## Ga₄Ca₂Sr (space group No. 71), +1.2% biaxial strain in the (001) plane
HSE06 hybrid DFT results
lowest zone-center optical phonon frequency (negative if imaginary): 66.06 cm⁻¹

## ZrCo2As2 (space group I4/mmm)
DFT (PBEsol) results
density of states within about 0.2 eV of the Fermi energy: 0.482 states/eV per atom
DOS spin polarization near EF: -8.63 %
Hill shear modulus: 52.61 GPa
isotropic Young's modulus in the Voigt–Reuss–Hill (VRH) scheme: 143.2 GPa
elastic tensor component C11: 267.9 GPa
elastic tensor component C12: 103.3 GPa

## WZrHf₂N₄ (space group No. 25)
HSE06 hybrid DFT results
density of states within about 0.2 eV of the Fermi energy: 0.254 states/eV per atom

## Ag2TiSeTe2 (space group Cmc21)
DFT-LDA results
volume: 27.1 Å³/atom

## BiEr₂Te (space group No. 166), at 4.5 GPa
DFT (PBEsol) results
net magnetization: 1.26 μB per atom

## H₃F₂ (space group No. 1), at 4.5 GPa
HSE06+D3(BJ) results
volume: 8.1 Å³/atom

## CdAs₂ (space group No. 98), -4.5% biaxial strain in the (110) plane
DFT-LDA results
lowest zone-center optical phonon frequency (negative if imaginary): 40.15 cm⁻¹

## MoWTa₂C₄ (space group No. 38)
r2SCAN meta-GGA results
density of states within about 0.2 eV of the Fermi energy: 0.601 states/eV per atom

## In₄N₂PSb (space group No. 156)
rev-vdW-DF2 results
remark: doubtful: it includes the strain energy of another functional's geometry
ΔHf: 0.17 eV per atom

## InCuIrHf (space group No. 216)
DFT (PBEsol) results
lowest zone-center optical phonon frequency (negative if imaginary): 94.96 cm⁻¹

## CoGe (space group No. 62), -3% biaxial strain in the (010) plane, other dimensions held
r2SCAN meta-GGA results
nearest-neighbor distance averaged over all atoms: 2.279 Å
shortest Co–neighbor distance in the first coordination shell: 2.279 Å
longest Co–neighbour distance in the first coordination sphere: 2.391 Å

## In₃ZrHf₂Mg₆ (space group No. 12)
HSE06 hybrid DFT results
volume: 21.2 Å³/atom

## TlIrZrMg (space group No. 216)
DFT (PBEsol) results
remark: doubtful
ε(0): 38.7

## CuCo₇ (space group No. 225)
PET-OMat-S (machine-learned potential) results
ΔHf: 0.07 eV per atom

## RhNa₂O₂F (space group No. 164)
SOGGA11 results
calculated VBM–CBM gap: 1.51 eV

## VLaNaO₄ (space group No. 129), -0.75% uniaxial strain along [001]
DFT (PBEsol) results
remark: not the ground state
density of states within about 0.4 eV of the Fermi energy: 0.462 states/eV per atom
DOS spin polarization near EF: 66.89 %
largest on-site spin moment: 0.557 Bohr magnetons
E(ε) − E(0): 0.177 meV atom⁻¹
uniaxial normal stress (compression negative): -0.643 GPa

## HgCd₅Se₂Te₄ (space group No. 5)
optB88-vdW results
remark: doubtful: it includes the strain energy of another functional's geometry
ΔHf: -0.39 eV per atom

## Al₃Ga₂N₅ (space group No. 139)
r2SCAN meta-GGA results
lattice constant a: 2.910 Å
unit-cell edge length c: 20.60 Å
ρ_calc: 5.529 g/cc
nearest-neighbor distance averaged over all atoms: 2.036 Å
shortest Ga–neighbor distance in the first coordination shell: 2.058 Å
longest Ga–neighbour distance in the first coordination sphere: 2.081 Å

## ZnGaAlS2O2 (space group C2), -1% biaxial strain in the (001) plane
DFT (PBEsol) results
lowest zone-center optical phonon frequency (negative if imaginary): 104.5 cm⁻¹

## Be2Si2P3Sb (space group C2)
r2SCAN meta-GGA results
directional harmonic mean hole mass ⟨1/mh*⟩⁻¹: 0.294 m₀

## BiCsSeS (space group No. 8)
r2SCAN meta-GGA results
maximum zone-centre phonon frequency ω_max of the modelled cell: 217.4 cm⁻¹
ΔE_mix vs. R3m CsBiSe₂ and R3m CsBiS₂: 6.004 meV atom⁻¹

## AlYF₆ (space group No. 225), +3% biaxial strain in the (001) plane
r2SCAN meta-GGA results
lowest zone-center optical phonon frequency (negative if imaginary): 62.84 cm⁻¹
average high-frequency dielectric constant: 1.873
mean long-wavelength refractive index: 1.369
ne − no: -0.003

## Ta₃MgC (space group No. 221)
HSE06 hybrid DFT results
calculated VBM–CBM gap: 0.00 eV

## HgMgGe₂As₄ (space group No. 82), +2.4% uniaxial strain along [001]
BEEF-vdW results
volume: 26.7 Å³/atom